Relaxed structures from a DFT study of the aqueous cleavage of the In-Sb bond of InCl2(H2O)-SbH2 (a cluster model of InSb) by acid hydrolysis with H3O⁺; 3 further explicit waters, hydrolysis

They can include metastable forms and fragments. Learned potentials proposed many of the starting structures.

The products' complex (2 Cl, 13 H, 1 In, 5 O and 1 Sb atoms, charge +1, singlet), relaxed in B3LYP-D4 in a continuum of water:
22
pbc="F F F"
O 0.357 -1.408 -0.685
In -1.396 -0.409 0.318
Cl -2.655 -2.475 0.647
Cl -2.362 0.448 -1.752
Sb 1.155 1.715 -2.972
O -0.184 1.516 0.479
O -2.78 0.731 1.733
O -0.248 -0.746 2.235
O 2.205 -1.385 1.288
H 0.648 -1 -1.519
H 1.152 -1.429 -0.091
H 1.188 0.044 -3.374
H 0.196 2.087 -4.343
H 0.307 1.747 -0.336
H 0.476 1.513 1.193
H -3.723 0.704 1.494
H -2.557 1.676 1.805
H 2.876 -0.683 1.307
H -0.632 -1.429 2.81
H 2.617 2.006 -3.823
H 2.672 -2.2 1.532
H 0.688 -1.023 2.054
